Simulation summary

Formula; Space group; Functional; Elastic constant C11 [GPa]; Elastic constant C12 [GPa]; Elastic constant C13 [GPa]; Elastic constant C22 [GPa]; Elastic constant C23 [GPa]; Elastic constant C33 [GPa]
C4H8B8N2; C2/c; r2SCAN+rVV10; 23.6; 5.6; 6.6; 15.8; 5.7; 14.7